transition-state theory on HSE06-D3(BJ)//r²SCAN+rVV10 run on Si(100)-(2×1):H with one H on each dimer atom, etch step (*Si)SiCl3 + HCl(g) → *SiH + SiCl4(g) (HCl breaking the last Si-Si back bond; once the site has reacted with 2 HCl), surface unit cell of 1.18 nm² (remark: r2SCAN+rVV10 missed its lab check on barriers; a lower path may exist; other bonds change too) finished: log10 of the rate per empty site in s⁻¹ for gas-phase reactant at 1 Torr crossing the barrier at 25 °C = -32.3, log10 of the rate per empty site in s⁻¹ for gas-phase reactant at 1 Torr crossing the barrier at 250 °C = -17.2, log10 of the rate per empty site in s⁻¹ for gas-phase reactant at 1 Torr crossing the barrier at 600 °C = -9.0, log10 of the first-order rate constant in s⁻¹ for reaction of the adsorbed reactant at 25 °C = -26.5, log10 of the first-order rate constant in s⁻¹ for reaction of the adsorbed reactant at 250 °C = -10.3